Computed values

Compound & Space group & Theory & Net moment [μB per atom] \\
\hline
Ge4In3Te12Zn4 & P3m1 & r2SCAN+rVV10 & 0.00 \\
MgSc2O4 & R3m & HSE06 hybrid DFT & 0.00 \\
CdInPSe & R3m & r2SCAN+rVV10 & 0.00 \\
Sr2CBi & I-42d & r2SCAN+rVV10 & 0.00 \\
NbO5V & Pnma & r2SCAN+rVV10 & 0.00 \\
B2Fe5Zn & I4/mcm & r2SCAN meta-GGA & 1.46 \\
ordered Ta0.8Nb0.2C & P-3m1 & r2SCAN meta-GGA & 0.00 \\
RbLi5Nb6O12 & P-3 & r2SCAN meta-GGA & 0.00 \\
Cs6Ga4PtS10 & C2/m & r2SCAN meta-GGA & 0.00 \\
BiLaO3 & C2/m & LAK & 0.00 \\
Br3RbSn & Pnma & HSE06+D3 & 0.00 \\
Ga6Os4SiZn & P2 & r2SCAN meta-GGA & 0.00 \\